Calculated properties

Task: estimate the harmonic transition-state theory on optB88-vdW//rev-vdW-DF2 result for CH3NCCH2* dissociation into CH3N* and CH2C* on the Al/Sc-terminated Al3Sc(111) surface (remark: the same calculation in rev-vdW-DF2 missed its lab check on barriers).
Answer: log10(kf/s⁻¹) at 200 °C 3.8, log10(kf/s⁻¹) at 300 °C 5.5, log10(kf/s⁻¹) at 400 °C 6.7, common logarithm of the rate constant of the back reaction in s⁻¹ per site, at 300 °C and unit coverages -0.9 and reactive sticking coefficient at 300 °C (log10) 0.0

Task: estimate the HSE result for Cd on Si's site in diamond cubic Si (Fd-3m) (charge +1, spin 3/2, about Td symmetry).
Answer: sum of Cd atomic spin populations 0.37 electrons and sum of Si atomic spin populations 2.63 electrons

Task: estimate the ωB97X-D3(BJ) result for gaseous Zr(NEt2) (name: (diethylamido)zirconium) (remark: a ground state's spin is unsure).
Answer: zero point energy (ZPE) 3.783 eV

Task: estimate the optB86b-vdW result for a parallel bilayer of WSe2 sliding from AbA BcB to AbA CaC stacking (at +4% biaxial strain, sites lettered from the bottom, anions in capitals) (remark: not checked against measurements; sensitive to the choice of valence shells).
Answer: shear-type domain boundary energy (Frenkel-Kontorova) 0.874 eV/nm, tensile domain-wall energy per unit length in the FK model 1.376 eV/nm and tensile soliton width (Frenkel-Kontorova model) 5.56 nm

Task: estimate the HSE06 on r2SCAN+rVV10 geometries result for layered hexagonal (held flat) GaN with Gd on 16.7% of the cation sites (clamped to the wurtzite phase's (0001) plane at -1% biaxial strain, one quasi-random Ga40Gd8N48 cell) (remark: not checked against measurements).
Answer: energy relative to the wurtzite film 494.8 meV per formula unit

Q: What does r2SCAN with HSE06 band edges give for interstitial Cu in BN (F-43m) (in the growth that favours it most, with chemical potentials relative to the elements of 0 eV for Cu) (remark: a lower state may be missing; the defect may not keep this charge in a larger cell; an unsure finite-size correction; not checked against measurements)?
A: The ΔEf(q = +3) with the Fermi energy at the VBM is 10.35 eV.

Q: What does scalar-relativistic Hartree-Fock give for the Rh + Pb system (two neutral atoms in free space) (lowest electronic state found, relative to the separate atoms) (remark: not checked against measurements; lacks spin-orbit coupling, which matters here)?
A: The interaction energy ΔE_int at 1.1 Å is 204.1 eV, the interaction energy ΔE_int at 1.2 Å is 134.8 eV, the interaction energy ΔE_int at 1.3 Å is 89.69 eV, the interaction energy ΔE_int at 1.4 Å is 59.94 eV, the interaction energy ΔE_int at 1.5 Å is 39.91 eV and the interaction energy ΔE_int at 1.6 Å is 26.26 eV.

Q: What does r²SCAN give for NiAl (Pm-3m) (in compression along [100], other stresses relaxed)?
A: The E_strain at 0.8% compressive strain is 0.3 meV/atom, the E_strain at 2% compressive strain is 1.9 meV/atom, the E_strain at 4% compressive strain is 8.3 meV/atom, the E_strain at 6% compressive strain is 20.3 meV/atom, the E_strain at 8% compressive strain is 39.3 meV/atom and the E_strain at 10% compressive strain is 67.2 meV/atom.

Q: What does HSE give for nitrogen-site arsenic (As(N)) in AlN (charge +3, spin 1/2, about C1 symmetry, nucleus: Al with 4 N at 1.86 to 1.91 Å, 4.96 Å from the atom with the most spin) (remark: the isotropic part lacks core polarization)?
A: The isotropic ²⁷Al HFCC is 8.27 MHz and the ²⁷Al dipolar hyperfine coupling b (A∥ = a_iso + 2b) is 2.01 MHz.

Q: What does HSE06+rVV10 on r2SCAN+rVV10 geometries give for one Na atom on free-standing monolayer 1H-WS2 with O in place of one S of the upper face (remark: not checked against measurements)?
A: The crossing barrier from the upper face to the lower face, with the landed adatom as initial state is 8.32 eV and the energy barrier for penetration through the sheet from below, measured from the landing site is 7.95 eV.

Q: What does PBEsol ΔSCF on r2SCAN+rVV10 geometries give for a surface Hf atom (bonded to 6 O, and to O of the adsorbate; 1.3 Å below the adsorbate-free surface's top heavy atom; one of 2 alike) beside intact adsorbed hexafluoroacetylacetone (enol) on clean m-HfO2(-111) (coverage 0.76 per nm²) (remark: its lab check passed, but had no case like this; at best metastable, as a reacted form is lower; less sure for a transition metal in a compound)?
A: The Hf 4f7/2 CLS relative to the substrate component is -0.07 eV.

Q: What does a collision-limit estimate on CCSD(T)//PBE0-D3(BJ) give for the gas-phase reaction NbF4(OEt) → NbF4 + OEt (remark: not checked against measurements)?
A: The upper-limit estimate of log10(k∞ / s⁻¹) at T = 200 °C is -24.1, the upper-limit estimate of log10(k∞ / s⁻¹) at T = 300 °C is -16.5 and the upper-limit estimate of log10(k∞ / s⁻¹) at T = 400 °C is -11.1.

Task: estimate the r2SCAN+rVV10 result for a Si dangling bond (backed by three Si) near the interface of HfO2/SiO2 on Si(001) (model 2) (0.6 Å into the Si from interface 1, the upper (001) face of Si against SiO2, total charge 0, reaction: Si• + H2 → Si-H + H) (remark: one path at one site in one model; the end is hardly a minimum; the products have a lower arrangement; the same calculation in HSE06 missed its lab check).
Answer: back-reaction barrier, Eb,rev 0.01 eV and reaction energy 1.15 eV

Task: estimate the scalar-relativistic CCSD(T) result for an isolated pair of neutral F and Ni atoms (lowest electronic state found, head-on collision, by centre-of-mass energy) (remark: not checked against measurements).
Answer: r_min at 1000 eV 0.3955 Å and r_min at 3000 eV 0.2521 Å

Task: estimate the r2SCAN+rVV10//rev-vdW-DF2 result for HCHO(ads) → HCO(ads) + H(ads) on Si-terminated PtSi(011) (axes b < a < c) (remark: not checked against measurements).
Answer: energy change of the surface reaction, each species adsorbed on its own 0.43 eV

Q: What does r2SCAN + dilute-defect thermodynamics give for the silicon vacancy (V(Si)) in Ti5Si3 (P63/mcm) (remark: not checked against measurements; it's magnetic in only some functionals)?
A: The effective E_f of the defect in stoichiometric material at low T is 2.15 eV.

Q: What does r2SCAN+rVV10 give for the reaction Sn-O-H* + Hf(NMe2)4 → Sn-O-Hf(NMe2)3* + HNMe2 (next cycle's ligand exchange; following O-H* + SnCl4 → O-SnCl3* + HCl and then O-SnCl3* + H2O → O-SnCl2(OH)* + HCl and then O-SnCl2(OH)* + H2O → O-SnCl(OH)2* + HCl and then O-SnCl(OH)2* + H2O → O-Sn(OH)3* + HCl; the grafted Sn is bonded to one O and one OH of the surface) on α-cristobalite SiO2(101) with 4.9 single silanols per nm² (1.63 nm² cell) (remark: this method missed its lab check on barriers; a lower path may exist; other bonds change too)?
A: The activation energy from the adsorbed state is 0.31 eV, the apparent barrier referenced to separated reactants is -2.31 eV, the reverse activation energy from the adsorbed products is 0.96 eV and the energetic span of the reaction path, desorption included (largest rise from any state to a later one) is 1.62 eV.

Q: What does TASK give for amorphous InGaZnO with metal composition In:Ga:Zn = 1:4:1 in atomic ratio (remark: a learned potential made the glass; not checked against measurements)?
A: The average effective mass of electrons is 0.322 m_0.

Q: What does HISS give for hydrogen interstitial close to the amorphous Hf0.5Zr0.5O2/amorphous SiO2 interface (4.5 Å into the amorphous Hf0.5Zr0.5O2 from interface 1, bonded to 1 O at charge +2, bonded to 1 Hf + 1 Zr at charge -2) (remark: one site in one model; a metastable level in HSE06; the glass itself may hold the carrier; the H stays a proton, with its electrons on the stack's own atoms; the same calculation in HSE06 missed its lab check)?
A: The defect level (+1/0) above EV of a-Hf0.5Zr0.5O2 is 5.98 eV.

Q: What does a collision-limit estimate on ωB97M(2)//PBE0-D3(BJ) give for the gas-phase reaction GaMe3(SMe2) → GaMe3 + Me2S (remark: not checked against measurements)?
A: The upper-limit estimate of log10(k∞ / s⁻¹) at T = 200 °C is 11.6 and the upper-limit estimate of log10(k∞ / s⁻¹) at T = 300 °C is 12.6.

Q: What does ωB97M(2)//PBE0-D3(BJ) give for the gas-phase reaction GaMe2(SH) → GaMe2 + SH (remark: not checked against measurements)?
A: The reaction enthalpy for bond cleavage at 298 K is 377.1 kJ/mol.

Task: estimate the RPBE on rescaled r2SCAN geometries result for a freestanding 1.06 nm (110) film of AlIr (Pm-3m) (5 atomic layers).
Answer: electronic density of states at the Fermi energy, N(EF) 0.414 states/(eV atom)

Task: estimate the transition-state theory on optB88-vdW//r2SCAN+rVV10 result for the reaction Mo(NMe2)4 → C8H23MoN4* + H* (by C-H scission; Mo(NMe2)4 = tetrakis(dimethylamido)molybdenum) on bare copper(111) (0.88 nm² cell, gas at 10 Pa) (remark: r2SCAN+rVV10 missed its lab check on sticking probabilities; crowded by its periodic images; with estimated vibrations).
Answer: Arrhenius activation energy of the reaction from the adsorbed state at 250 °C 0.63 eV, log10 of the surface reaction rate constant relative to the adsorbed state, k in s⁻¹, T = 250 °C 7.7, log10(k_rev/s⁻¹) at 250 °C 10.7 and base-10 logarithm of the reactive sticking coefficient, 250 °C -1.2

Q: What does a collision-limit estimate on ωB97M(2)//PBE0-D3(BJ) give for the gas-phase reaction SiCp(NMe2)3 → SiCp(NMe2)2 + NMe2 (remark: not checked against measurements)?
A: The upper-limit estimate of log10(k∞ / s⁻¹) at T = 200 °C is -24.3, the upper-limit estimate of log10(k∞ / s⁻¹) at T = 300 °C is -16.4 and the upper-limit estimate of log10(k∞ / s⁻¹) at T = 400 °C is -10.9.

Q: What does rev-vdW-DF2 on r2SCAN+rVV10 geometries give for one HCl molecule in hydrogen-free silicon oxycarbide glass with 9 atomic percent carbon (simulated as Si42C10O64) (at one cell's bottleneck, in a ring of 7 Si and 7 O atoms, centred 2.33 Å from the nearest atom of the undisturbed glass, closest contact H to O 2.19 Å) (remark: not checked against measurements; the glass is a bond-switching model; for the intact gas, which may also react with the glass)?
A: The activation energy of permeability (peak of the lowest-barrier path across the glass, gas-phase reference) is 1.17 eV and the diffusion energy barrier ΔE_diff (top of the easiest pathway through the glass, with the lowest-energy site as zero) is 1.60 eV.

Task: estimate the r2SCAN+rVV10 result for the reaction IMe → C5H8N2* (in which its C bonds to the surface's N; IMe = 1,3-dimethylimidazol-2-ylidene) on bare TiN(100) (1.16 nm² cell).
Answer: dTS(C–N) of the bond formed in the reaction 2.05 Å and TS imaginary frequency (lower bound) 289 cm-1

Q: What does scalar-relativistic r2SCAN give for the Ar + Os system (two neutral atoms in free space) (lowest electronic state found, spin-unrestricted)?
A: The twice the total spin projection (2S_z) at 0.3 Å is 0.00, the twice the total spin projection (2S_z) at 0.35 Å is 0.00, the twice the total spin projection (2S_z) at 0.4 Å is 0.00, the twice the total spin projection (2S_z) at 0.45 Å is 0.00, the twice the total spin projection (2S_z) at 0.5 Å is 0.00 and the twice the total spin projection (2S_z) at 0.6 Å is 0.00.

Q: What does HSE06+rVV10 on r2SCAN+rVV10 geometries give for Cd adatom on free-standing 1H-WS2 monolayer with a W monovacancy (where it lands, in a periodic sheet of 80 atoms)?
A: The HOMO energy referenced to vacuum at the atom-bearing face is -5.71 eV and the ε_LUMO relative to E_vac on the atom's side is -5.17 eV.

Q: What does rev-vdW-DF2 give for an ordered monolayer of the sulfonic acid C8H18O3S (R-SO3H → RSO3* + ½ H2, R = octyl) on (110) face of bare tungsten (3.54 molecules per nm², 1 per cell) (remark: this kind of calculation missed its lab check; such changes were mostly too negative)?
A: The ΔΦ is -3.11 eV.

Task: estimate the a mean-field microkinetic model on optB88-vdW//rev-vdW-DF2 (worse than guessing on published processes) result for thermal ALD of Mo on Mo(110) from Mo(acac)3, then O3, then H2 (doses: 10 Pa for 2 s then 100 Pa for 10 s then 100 Pa for 10 s, with 5 s purges, acac: acetylacetonate) (remark: this model missed its lab check; the precursor already loosens a ligand as it lands; the model has no sink for the precursor's carbon, so any that stays limits growth; saturation is unsure, as dense layers rebuild the surface; no growth of Mo, with solid MoO2 favoured; that may be false, as this functional puts deposition too far uphill).
Answer: net Mo GPC at 100 °C 0.00 atoms/nm², net Mo GPC at 200 °C 0.00 atoms/nm² and net Mo GPC at 300 °C 0.00 atoms/nm²

Task: estimate the r2SCAN with HSE06 band edges + a hydrogenic model with r2SCAN's band mass result for zinc-site gallium (Ga(Zn)) in SnZn2O4 (P4122) (on the 4a site with 6 O neighbours at a mean 2.13 Å, in the growth that favours it most, with chemical potentials relative to the elements of -1.2 eV for Ga and -0.48 eV for Zn) (remark: not checked against measurements).
Answer: ΔEf(q = 0) with the Fermi energy at the VBM 0.39 eV

Q: What does TASK give for an O vacancy with added H near the interface of amorphous Al2O3 on amorphous InGaZnO4 (2.4 Å into the amorphous InGaZnO4 from interface 1) (remark: one site in one model; one charge is only metastable; the passivant doesn't stay bonded at the defect; a nearby site is lower; a lower state of another sort isn't counted; includes a wider rearrangement of the stack; its depth differs with its charge; the same calculation in HSE06 missed its lab check)?
A: The defect level (+3/+2) above EV of a-InGaZnO4 is 3.63 eV.